{"formula": "trigonal Y3As2Te", "sg": "P-3m1", "xc": "r2SCAN+rVV10", "Y 4d partial density of states at the Fermi level per eV per Y atom": 0.38, "As 4s partial density of states at the Fermi level per eV per As atom": 0.001, "As 4p partial density of states at the Fermi level per eV per As atom": 0.044, "Te 5s partial density of states at the Fermi level per eV per Te atom": 0.003, "Te 5p partial density of states at the Fermi level per eV per Te atom": 0.051}